Calculated properties

- YThPb6 (space group Fm-3m, #225): r²SCAN calculated VBM–CBM gap 0.00 eV